At the r2SCAN+rVV10 level, the reaction Si-O + HCl → Si-Cl + H-O of one molecule with one Si-O bond in organosilicate glass (SiCOH) with CH3/Si = 1 (Si22C22O33H66 model) (at one 1.64 Å bond picked for a low transition state, with the attacked Si bonded to O at 1.61, O at 1.64, O at 1.64 and C at 1.84 Å, and the leaving O to 2 Si at an angle of 127° to the bond) (remark: the glass is a bond-switching model; rough, as the saddle's unstable mode wasn't resolved) shows a ZPE correction to the barrier measured from the separated reactants (free gas and empty glass) of 0.12 eV. At the transition-state theory on rev-vdW-DF2//r2SCAN+rVV10 level, tricarbonyl(trimethylenemethane)ruthenium adsorbed on a full inhibitor layer of butanal (bound by butanal + H* → C4H9O*; 3.0 per nm²) on m-ZrO2(-111) hydroxylated with 4.5 bridging OH nm⁻² (cell footprint 1.33 nm², gas pressure set to 10 Pa) (remark: not checked against measurements; with estimated vibrations) shows a log10 of the equilibrium fractional coverage by the intact molecule at 250 °C, ignoring reactions of -9.9. According to PBE0-D3(BJ), gaseous Sn(dmap)2 (dmap: 1-dimethylamino-2-propoxo) has a Sn-L bond length (L bound through O) of 2.058 angstrom, a Sn-L bond length (L bound through N) of 2.493 angstrom, an IAO charge on the central Sn of 0.79 e and a net atomic charge of the central tin atom by Bader partitioning of 1.29 e. According to harmonic transition-state theory on r2SCAN+rVV10//rev-vdW-DF2, the reaction cyclo[C(CH2CH3)(Si)CHCHCHCH]* → (EtCp)* + Si* on Si-terminated CoSi2(111) (remark: the same calculation in rev-vdW-DF2 missed its lab check on barriers) has a log10 k_f(200 °C) in s⁻¹ of 3.6, a log10 k_f(300 °C) in s⁻¹ of 5.2, a log10 k_f(400 °C) in s⁻¹ of 6.3 and a lg(k_rev/s⁻¹) at 300 °C, site-normalised, unit coverages of 5.2. According to CCSD(T)//ωB97X-D3(BJ), the splitting of HBr(g) into atomic bromine and atomic hydrogen (remark: not checked against measurements) has a BDE at 0 K of 3.67 eV. According to rev-vdW-DF2, SiH3OCH(CH3)2(ads) → CH3CH(CH3)O(ads) + SiH3(ads) on C54-phase TiSi2(111) with Si termination (remark: not checked against measurements) has a surface reaction energy ΔE, each adsorbate in its own cell of -0.16 eV. According to ωB97M-V//ωB97X-D3(BJ), gaseous W(CO)2(N2) (name: dicarbonyl(dinitrogen)tungsten) has a W 5d component of the MO emptied upon vertical ionization of 71 %, a N 2p component of the MO emptied upon vertical ionization of 12 %, an O 2p component of the MO emptied upon vertical ionization of 10 %, a C 2p component of the MO emptied upon vertical ionization of 6 % and an RMS radius of the vertically ionized orbital of 1.8 angstrom. According to r2SCAN ΔSCF, a H–Mg defect pair (H_i–Mg_Hf) in HfZrO4 [Pc] (polar orthorhombic phase, Hf and Zr in alternate (001) planes, charge -1, atom: Mg with 7 O at 2.06 to 2.43 Å, part of the defect) (remark: such values missed their lab check, which had only other elements; the frozen core may make Mg's shifts 10 to 20% too large) has a Mg 2p core-level shift with respect to Mg_Hf in the -2 charge state of 0.20 eV, a Mg 2p initial-state CLS vs. Mg_Hf (q = -2) of 0.21 eV and a core-hole screening contribution to the Mg 2p binding-energy shift with respect to substitutional Mg_Hf with charge -2 of -0.01 eV. According to optB88-vdW//rev-vdW-DF2, O3* → O2* + O* on Rh(111) already carrying 6.0 × 10¹⁴ Cl adatoms/cm² (simulation cell of 1.01 nm² in the surface plane) (remark: not checked against measurements; an adsorbed state may be short-lived; it may split as it lands) has a surface reaction energy ΔE, each adsorbate in its own cell of -2.08 eV. At the PBEsol ΔSCF on HSE06 geometries level, an O atom (bonded to 3 Al at 1.68 to 1.98 Å; 2.6 Å from the defect's centre; 2.9 Å into the amorphous Al2O3 from the interface at the Ga face (0001) of GaN) at an O vacancy (charge +2; 4.8 Å into the amorphous Al2O3 from the interface at the Ga face (0001) of GaN) in a stack of Al2O3/GaN(0001) stack (remark: atoms' shifts narrowly missed their lab check; one small model of the interface; the glass has partly ordered; includes a wider rearrangement of the stack) shows a screening part of the defect-induced O 1s core-level shift (same atom, with vs. without the defect) of -0.08 eV. According to ωB97M-V//r2SCAN+rVV10, atomic O on the bare (110) face of rutile TiO2 (coverage of 0.87 nm⁻²) (remark: not checked against measurements; depends on the slab's thickness) has a ΔE_ads (negative means binding) of -1.76 eV and an adsorption energy E_ads, with ½ E(O2) as the adsorbate reference of 0.91 eV. According to r2SCAN, Mo [Im-3m] (pure shear stress on the (110) plane in the [001] direction) has a minimum phonon frequency over q-points commensurate with a small supercell at a shear strain of 28% (excluding acoustic modes at Γ, imaginary given as negative) of 2.52 THz.